Simulation summary

## Al for Si in plane 1 (site 2, with 2 Ti and 2 Si as neighbours) at a contact of amorphous Ti0.50Si0.50 on Si, sample 10
a tunnelling model on HSE06 + SOC results
log₁₀[ρ_c/(Ω cm²)]: -8.38

## Sn_Si in the film at the a-Ti0.50Si0.50/Si interface (wide sample 10, site 10, coordination: 4 Ti, 3 Si)
a tunnelling model on HSE06 + SOC results
log₁₀[ρ_c/(Ω cm²)]: -9.04